r2SCAN gives the (010) surface of potassium tantalum oxide (KTaO$_3$) (space group C2/c) (thickness t = 10.6 Å) a γ$_{surf}$ of 0.71 J m⁻².
SevenNet-l3i5 (machine-learned potential) predicts that Nb substituting for Ta (6-fold site) in Zr2Ta4C5Si (space group Pm) (1 in 8) has a substitution energy of 0.15 eV.
PBEsol predicts that P substituting for Te (P$_\text{Te}$) (next to 6 Te) in PbTe$_3$ (space group P4/nmm) (1 of 24 replaced) (remark: doubtful) has a density of states N(E) averaged over approximately E$_F$ ± 0.4 eV of 0.443 states/eV per atom.
HSE06 gives Nb$_5$MoC$_6$ (space group P-62m) a V/N of 11.2 Å3/atom.
PBEsol gives Ga substituting for Al (Ga$_\text{Al}$) in Fe$_2$CoAl (space group F-43m) (1 of 8 replaced) a substitution energy of 0.36 eV.
PBEsol predicts that TaRh6Pt5 (space group Cmmm) has a density of states N(E) averaged over approximately E$_F$ ± 0.4 eV of 1.128 states/eV per atom.
r2SCAN predicts that FeBiO4 (space group Cmmm) has a magnetic moment of 0.82 μ_B/atom.
r2SCAN predicts that the (100) surface of Nb5In2 (space group C2/m) (5.0 Å film) (remark: doubtful) has a density of states N(E) averaged over approximately E$_F$ ± 0.2 eV of 1.143 states/eV per atom.